DFT results

formula	space group	case	theory	remark	result
β-Si3N4(0001) with 6.0 NH2 and 6.0 NH per nm²	-	band of the antisymmetric N-H stretch of hydrogen-bonded NH2 bonded to Ru and Si (one mode per cell) at the reacting site after the step Ru(dmbd)(CO)3 → Ru(dmbd)(CO)2* + CO (dmbd = 2,3-dimethylbutadiene), 1.5 nm² cell	rev-vdW-DF2	not checked against measurements; the product may have lower forms	absolute IR intensity A per cell (E-field perpendicular to the surface) 0.2 km/mol
C2H4 adsorbed on bare monoclinic HfO2(001)	-	coverage 0.95 per nm², intact	r²SCAN+rVV10	the surface is metastable, as it has a lower form; a bond of the surface opens	minimum C-Hf distance between adsorbate C and surface Hf 2.28 Å; minimum C-O distance between adsorbate C and surface O 1.46 Å; largest change in carbon-carbon bond length on adsorption 0.197 Å; largest adsorption-induced change in C-H bond length 0.021 Å
(101) surface of α-cristobalite SiO2 with 4.9 Q³ silanols per nm²	-	reaction Ga-O-H* + Zr(NMe2)4 → Ga-O-Zr(NMe2)3* + HNMe2 (next cycle's ligand exchange; following O-H* + GaMe3 → O-GaMe2* + CH4 and then O-GaMe2* + H2O → O-GaMe(OH)* + CH4 and then O-GaMe(OH)* + H2O → O-Ga(OH)2* + CH4; the grafted Ga is bonded to one O and one OH of the surface), 1.63 nm² surface cell	r²SCAN+rVV10	the starting surface has a lower form	E_HOMO − E_vac of the slab before the reaction step -7.76 eV; position of the initial slab's lowest empty electronic state relative to E_vac -1.70 eV
amorphous gallium zinc oxide with an atomic Ga:Zn ratio of 1:1	-	O atom (neighbours Ga at 1.83 Å (which has 4 O), Zn at 1.91 Å (4 O), Zn at 1.94 Å (3 O); 3.03 Å from the defect) at an O vacancy (charge 0; the missing O was bonded to 1 Ga and 2 Zn; nearest metals Ga at 1.5 Å, Zn at 1.6 Å, Zn at 1.8 Å, Zn at 2.9 Å and Zn at 3.8 Å)	LAK ΔSCF on r²SCAN geometries	not checked against measurements; a learned potential made the glass	O 1s XPS binding energy shift vs. the mean over O atoms in the defect-free film -0.86 eV
Si0.5Ge0.5(100)-(2×1), with one Cl on each dimer atom	-	etch step (*Ge)2(*SiCl)GeCl → the surface without it + GeCl2(g) (GeCl2 leaving, with its neighbour's Cl), at a site where one Ge atom starts bonded to Cl at 2.16, Ge at 2.44, Ge at 2.45, Si at 2.47 Å, 1.22 nm² cell	rev-vdW-DF2//r²SCAN+rVV10	r2SCAN+rVV10 missed its lab check on barriers; for the first to leave a perfect terrace; no saddle was found; one random arrangement of the alloy	E_act 3.80 eV
Mg solutes at the coherent Σ3 (112) twin, tilt axis [1-10], in bcc W	-	solute in place of W, solute density per area 1.36 nm⁻²	r²SCAN + Landauer transport	this method missed its lab check on pure metals' clean boundaries; the functionals differ widely on the added resistance; may not be converged	solute-induced increase in specific grain boundary resistance 0.205 fΩ m²; specific resistance 1.20 fΩ m²; mean electron reflectance 50.2 %; specific Landauer conductance (per unit area) 0.4177 ×10¹⁵ S/m²
rutile (TiO2)	-	Ti-site Co (Co_Ti), charge +2, spin 3/2, about Cs symmetry, nucleus: Ti with 6 O at 1.82 to 2.17 Å, 2.17 Å from the atom with the most spin	r²SCAN on HSE06 geometries	not checked against measurements; a lower, rearranged state exists	e²qQ/h of ⁴⁷Ti 22.0 MHz
a-In–Ga–Zn–O with cation ratio In:Ga:Zn = 3:1:1	-	In atom (bonded to 5 O; 3.84 Å from the defect) at an O vacancy (charge +2; the missing O was bonded to 3 In; nearest metals In at 2.2 Å, In at 2.5 Å, In at 3.1 Å, Ga at 3.5 Å and In at 3.5 Å)	LAK on r²SCAN geometries	such values missed their lab check, which had only other elements; a learned potential made the glass	QCC C_Q for In-115 -248 MHz
wurtzite AlN	P63mc, #186	H interstitial next to Al-site Sc (H_i–Sc_Al), charge 0, spin 1/2, about Cs symmetry, nucleus: N with 4 Al at 1.89 to 1.93 Å and 1 H at 2.09 Å, 2.09 Å from the atom with the most spin, mean of 2 alike	HSE	this charge is never the stable one	p-orbital spin population in the atom's PAW sphere 0.048 electrons
dimerized Si(100) slab (2×1 reconstruction, one terminal H per dimer atom)	-	band of the antisymmetric C-H stretch of CH3 bonded to N (the lower in wavenumber of 2 such; 2 modes per cell) at the reacting site after the step Si-H* + Mo(NtBu)2(NMe2)2 → Si-Mo(NtBu)2(NMe2)* + HNMe2, 1.2 nm² supercell	GGA-PBEsol	the product may have lower forms	average bond length for the stretching mode 1.109 Å
single W adatom on Mo(110) with 0.25 ML Zn substituted into the top layer	-	-	transition-state theory on RPBE with r²SCAN+rVV10's prefactor	not checked against measurements; the added element's arrangement is assumed; the prefactor is assumed, and may be tenfold off	rate per path of the adatom exchange mechanism with a surface-layer atom at 25 °C 1e-06 s⁻¹; rate per path of the adatom exchange mechanism with a surface-layer atom at 100 °C 0.0049 s⁻¹; rate per path of the adatom exchange mechanism with a surface-layer atom at 250 °C 75 s⁻¹; rate per path of the adatom exchange mechanism with a surface-layer atom at 400 °C 16000 s⁻¹
one Ru adatom on monolayer WS2 stretched biaxially by 3%	-	-	rev-vdW-DF2	the same calculation in r2SCAN+rVV10 missed its lab check on metal adatoms	energy change on adsorbing an isolated atom on the surface (negative if bound) -3.013 eV